DFT results

TmOs$_2$Si$_2$ (I4/mmm) by r²SCAN => hyperbolic bandwidth 0.00 eV, mean interband ε″ (800–2500 nm) 26
RhGeSb (P21/c) by r²SCAN => wavelength at the reflectance minimum 660 nm, reflectivity at the dip 41 %
Y$_5$NiRh$_4$ (P4/mmm) by r²SCAN => elastic stiffness constant C$_{11}$ 157 GPa, elastic stiffness constant C$_{12}$ 84.2 GPa, elastic stiffness constant C$_{13}$ 89.3 GPa, elastic stiffness constant C$_{33}$ 152 GPa, elastic stiffness constant C$_{44}$ 37.8 GPa, elastic stiffness constant C$_{66}$ 35.2 GPa
BiPdSnO$_6$ (P$\bar{3}$1c) by r²SCAN => bulk resistivity times mean free path along the axis where the product is largest 37.5 ×10⁻¹⁶ Ω m²
NbNi$_2$Ir (Pmmn) by r²SCAN => mean interband ε″ (800–2500 nm) 54
CaLa$_4$Au$_5$ (P4/mmm) by r²SCAN => shear modulus of elasticity 21.5 GPa, tensile modulus 58.0 GPa, Poisson's coefficient ν 0.35, density 9.99 g cm⁻³, bulk modulus −V(∂P/∂V) 64.8 GPa, elastic anisotropy (universal index) 0.01
CdCoBr4 (C2221) by HSE06 => maximum absolute local magnetic moment on Co (atomic-sphere integration) 2.62 Bohr magnetons
Na$_2$BaSi$_2$O$_6$ (P2$_1$) by r²SCAN => average Bader charge of Na 0.88 e, average Bader charge of Ba 1.65 e, average Bader charge of Si 3.30 e, average Bader charge of O -1.67 e
C$_{10}$H$_8$ClCuN$_2$S (P$\bar{1}$) by r2SCAN+rVV10 => carbon 2p occupation number per atom 2.5, occupied C 2p band centre relative to the VBM -6.29 eV, sulfur 3p occupation number per atom 4.4, occupied S 3p band centre relative to the VBM -3.15 eV, chlorine 3p occupation number per atom 5.7, occupied Cl 3p band centre relative to the VBM -3.26 eV
La$_2$Pt$_4$Ga$_3$Ge (P$\bar{4}$m2) by r²SCAN => absorptive part of the interband relative permittivity at 3 eV 7.8, absorptive part of the interband relative permittivity at 5 eV 8.1
ScMg$_3$Zr$_2$ (C2/m) by r²SCAN => bulk resistivity times mean free path along the axis where the product is largest 26.2 ×10⁻¹⁶ Ω m²
HfTaCAs (P$\bar{6}$m2) by r²SCAN => occupied As 4s band centre relative to E$_F$ -11.75 eV, arsenic 4p occupation number per atom 3.7, occupied As 4p band centre relative to E$_F$ -3.76 eV
KNa$_2$ScI$_6$ (R3) by r2SCAN+rVV10 => theoretical smallest direct gap 2.83 eV, theoretical band gap with SOC 2.53 eV
Zr$_6$MnS$_2$ (P$\bar{6}$2m) by r²SCAN => Drude plasma frequency 2.40 eV, Fermi velocity v$_F$ (rms) 2.41 ×10⁵ m/s, ρλ 23.2 ×10⁻¹⁶ Ω m², lowest plasma frequency ω$_p$ 1.69 eV, maximum plasma frequency 3.39 eV, ρλ along the most favorable axis 13.1 ×10⁻¹⁶ Ω m²
La2Pd6Al (R-3m) by r²SCAN => unscreened Drude plasma frequency ħω_p 4.20 eV, lowest principal unscreened plasma frequency 3.53 eV, lowest volume plasmon energy E$_p$ 9.82 eV, solar absorptance at zero transmittance 48 %, luminous transmittance of a 10 nm thick film 23 %, hyperbolic bandwidth 0.00 eV
NaCuTiO$_3$ (Pnma) by r²SCAN => mean Na Bader volume 8.5 Å^3, mean Cu Bader volume 16.1 Å^3, mean Ti Bader volume 7.1 Å^3, mean O Bader volume 14.0 Å^3
CaSn$_2$Sb$_2$ (R$\bar{3}$m) by HSE06 => theoretical band gap with SOC 0.00 eV
Pd$_6$Bi$_2$P (Fm$\bar{3}$m) by r²SCAN => 4d-projected local density of states at the Fermi level per eV per palladium atom 0.17, 6s-projected local density of states at the Fermi level per eV per bismuth atom 0.026, 6p-projected local density of states at the Fermi level per eV per bismuth atom 0.39, 3p-projected local density of states at the Fermi level per eV per phosphorus atom 0.21
FeGa$_2$Se$_4$ (I$\bar{4}$) by r²SCAN => elastic stiffness constant C$_{16}$ 6.5 GPa
Na$_2$Ag$_2$ThTe$_4$ (C2/m) by r2SCAN+rVV10 shifted to the HSE06 gap => refractive index in the long-wavelength limit 2.84, optical permittivity ε$_{opt}$ 8.09, n at 589 nm 3.49, Δn (long-wavelength limit) 0.073, birefringence at 589 nm 0.470, direct absorption edge (α = 1 μm⁻¹) 1.80 eV
Tb$_3$ReO$_7$ (Amm2) by r²SCAN => nearest-neighbour Re–O distance 1.89 Å, nearest-neighbour Tb–O distance 2.22 Å
Cu$_3$NiCr$_8$S$_{16}$ (R3m) by r²SCAN => sulfur 3p occupation number per atom 4.7, occupied S 3p band centre relative to E$_F$ -3.39 eV
NiFe(BO3)2 (R-3) by r2SCAN+U => mean Ni Bader volume 8.1 Å^3, mean Fe Bader volume 7.3 Å^3, mean B Bader volume 1.4 Å^3, mean O Bader volume 11.6 Å^3
Ra$_2$MgBr$_6$ (P2$_1$/c) by r2SCAN+rVV10 => bromine 4p occupation number per atom 5.8, occupied Br 4p band centre relative to the VBM -1.22 eV
LiCuNpO$_4$ (Imma) by HSE06 => theoretical smallest direct gap 0.90 eV
indium orthovanadate-V by r²SCAN => valence-band separation E$_{v1}$ − E$_{v2}$ 0.29 eV
Ra3PaO6 (R-3) by r²SCAN => Drude plasma frequency 0.38 eV, Fermi velocity v$_F$ (rms) 0.52 ×10⁵ m/s, ρλ 180 ×10⁻¹⁶ Ω m², lowest plasma frequency ω$_p$ 0.35 eV, maximum plasma frequency 0.40 eV, ρλ along the most favorable axis 171 ×10⁻¹⁶ Ω m²
C$_8$H$_8$N$_4$O$_2$S (Cc) by r2SCAN+rVV10 shifted to the HSE06 gap => direct absorption edge (α = 1 μm⁻¹) 4.80 eV, theoretical absorption threshold measured from the band-gap energy 0.05 eV, direct absorption edge (α = 10 μm⁻¹) 4.80 eV, α at 589 nm (direct transitions only) 0.00 per μm, ideal solar cell efficiency η (thickness L = 0.5 μm, direct absorption) 0.0 %
Ba5IrBi2 (Pnma) by r2SCAN+rVV10 => EFG V$_{zz}$ (Bi) 13.2 ×10²¹ V/m², quadrupole asymmetry parameter for bismuth 0.38, size of the Bi NMR quadrupolar coupling C$_Q$ 134 MHz, maximum bismuth nuclear quadrupole resonance (NQR) frequency 22.1 MHz
NiO$_2$F (P$\bar{1}$) by r2SCAN+U+rVV10 => d$_{NN}$(O–O) 1.19 Å, nearest-neighbour Ni–F distance 1.84 Å, nearest-neighbour Ni–O distance 1.86 Å
SrScPO (Pmc2$_1$) by r²SCAN (remark: elastically unstable) => elastic stiffness constant C$_{11}$ 84.8 GPa, elastic stiffness constant C$_{12}$ 60.4 GPa, elastic stiffness constant C$_{13}$ 36.2 GPa, elastic stiffness constant C$_{22}$ 61.0 GPa, elastic stiffness constant C$_{23}$ 30.3 GPa, elastic stiffness constant C$_{33}$ 133 GPa
Sr$_2$Mg$_5$Zn$_5$ (Pmmm) by r²SCAN => Drude plasma frequency 5.21 eV, Fermi velocity v$_F$ (rms) 7.34 ×10⁵ m/s, ρλ 14.3 ×10⁻¹⁶ Ω m², lowest plasma frequency ω$_p$ 4.56 eV, maximum plasma frequency 5.81 eV, ρλ along the most favorable axis 11.8 ×10⁻¹⁶ Ω m²